Calculated properties

At the DFT (PBEsol) level, GeC$_{7}$ in P$\bar{4}$3m, no. 215 ((001) in-plane biaxial strain of -0.5%) shows a hole eff. mass (directional harmonic avg.) of 0.336 m_0, a strain energy of 0.843 meV atom⁻¹ and a ⟨σ$_{∥}$⟩ (tension positive) of -4.011 GPa. At the rev-vdW-DF2 level, CuBiNCl in R3m, no. 160 shows a hole eff. mass (directional harmonic avg.) of 0.852 m_0. According to rVV10, AlB$_{2}$N$_{3}$ in R32, no. 155 (remark: doubtful) has a hole eff. mass (directional harmonic avg.) of 1.168 m_0. According to PBE+D3(BJ), Sn$_{3}$PtS$_{8}$ in C2/m, no. 12 has a hole eff. mass (directional harmonic avg.) of 0.717 m_0.